Calculated properties

[r²SCAN] LaY3Au2 (Pmc21): ⟨V_Bader⟩(La) = 26.3 Å³, ⟨V_Bader⟩(Y) = 18.7 Å³, ⟨V_Bader⟩(Au) = 41.0 Å³
[r²SCAN] Mn4Ir7Ge6 (Im-3m): Mn spin moment magnitude (with SOC) = 4.18 μB, total spin magnetization with SOC = 18.46 μB per formula unit
[r²SCAN] tetragonal V-Cu-Zn compound VCuZn (I4mm, no. 107): nearest-neighbour Cu–Zn distance = 2.55 Å, nearest-neighbour V–Cu distance = 2.64 Å
[r²SCAN] tetragonal Mg-Ir compound Mg2Ir (I4/mmm, no. 139): density of states at the Fermi level with spin-orbit coupling = 0.30 per eV per atom, cohesive energy per atom with spin-orbit coupling (SOC) = 3.60 eV per atom
[r²SCAN shifted to the HSE06 gap] trigonal BaAlIO6 (P312, no. 149): photon energy at which the direct absorption coefficient reaches 1 μm⁻¹ = 5.32 eV, calculated absorption onset relative to the band gap = 0.55 eV, photon energy at which the direct absorption coefficient reaches 10 μm⁻¹ = 5.65 eV, direct absorption coefficient at 589 nm = 0.00 per μm, limiting efficiency of a 0.5-micrometre-thick solar cell based on the direct absorption spectrum = 0.0 %
[r²SCAN] monoclinic Ca2LaTaO6 (calcium lanthanum tantalum oxide) (C2/m, no. 12): electron effective mass m_e* along the b direction = 0.62 m_0, electron mass 5° off the c-axis = 0.78 m_0, electron effective mass at 5° from the normal to the bc plane = 2.1 m_0
[r²SCAN] tetragonal BaNi2Sb2 (barium nickel antimonide) (I4/mmm, no. 139), 121Sb Mössbauer effect: isomeric shift of Sb referred to InSb = 0.83 mm/s, electric quadrupole interaction parameter eQV_zz for antimony = -8.61 mm/s, main component V_zz of the EFG tensor at Sb = 19.6 ×10²¹ V/m², η_Q(Sb) = 0.00
[r²SCAN] tetragonal Ni-Au-Zn compound NiAu2Zn (P4mm, no. 99): density of electronic states at ε_F = 0.42 per eV per atom
[r²SCAN+U+rVV10] triclinic KTl2TiBr6 (potassium thallium titanium bromide) (P-1, no. 2): saturation magnetization = 0.035 T
[r²SCAN] trigonal La9Sn3N2 (lanthanum tin nitride) (P-3m1, no. 164): d ln μ/d ln V of the magnetic moment μ = 3.00, K = 53.6 GPa
[r²SCAN+U] orthorhombic GdCrO3 (gadolinium chromium oxide) (Pnma, no. 62): 44 component of the elastic stiffness tensor in Voigt notation = 94.5 GPa, 55 component of the elastic stiffness tensor in Voigt notation = 118 GPa, 66 component of the elastic stiffness tensor in Voigt notation = 118 GPa
[r²SCAN] monoclinic Ga2Se2S (Cc, no. 9): electron DOS effective mass = 0.23 m_0, effective conduction band density of states (300 K) = 2.8e+18 cm^-3, energy offset of the second conduction band from the first = 0.47 eV, hole mass = 1.3 m_0, m*_DOS,h = 2.6 m_0, valence band effective density of states N_v at 300 K = 1.1e+20 cm^-3
[r²SCAN+rVV10] tetragonal CaSnP (calcium tin phosphide) (P4/nmm, no. 129): density of states at the Fermi level with spin-orbit coupling = 0.22 per eV per atom
[r²SCAN] orthorhombic La-Pt-Au-Zn compound La2PtAuZn4 (Amm2, no. 38): Drude plasma frequency = 3.72 eV, root mean square (RMS) electron velocity on the Fermi surface = 4.60 ×10⁵ m/s, ρ_0λ product = 17.5 ×10⁻¹⁶ Ω m², minimum plasma frequency = 3.07 eV, plasma frequency along the direction where it is highest = 4.27 eV, resistivity–mean free path product along the best axis = 14.4 ×10⁻¹⁶ Ω m²
[r²SCAN+U] BaCuZn2F8 (P-1): main component V_zz of the EFG tensor at Ba = 14.6 ×10²¹ V/m², η_Q(Ba) = 0.78, absolute value of eQV_zz/h at the barium nucleus = 83.4 MHz, highest nuclear quadrupole resonance frequency of barium = 45.8 MHz, main component V_zz of the EFG tensor at Cu = 22.5 ×10²¹ V/m², η_Q(Cu) = 1
[r²SCAN] SrBeNpN3 (P21/m): absolute value of eQV_zz/h at the beryllium nucleus = 0.794 MHz, highest nuclear quadrupole resonance frequency of beryllium = 0.398 MHz